Calculated properties

compound  case  theory  remark  result
wurtzite aluminum nitride  carbon on the nitrogen site neighboring carbon on the nitrogen site (C_N–C_N), charge -1, spin 1/2, about Cs symmetry, nucleus: Al with 3 N at 1.90 to 1.91 Å and 1 C at 1.96 Å, 4.71 Å from the atom with the most spin  HSE  the sign means little, as η is near 1  ²⁷Al CQ 1.36 MHz; quadrupole asymmetry parameter 0.94
alpha-aluminum oxide  rhenium on the aluminum site (Re_Al), charge +1, spin 3/2, about C3 symmetry, nucleus: Al with 6 O at 1.82 to 2.01 Å, 2.87 Å from the atom with the most spin, mean of 3 alike  PBEsol on HSE06 geometries  -  ²⁷Al CQ -2.61 MHz; net spin within the atom's Voronoi cell 0.006 electrons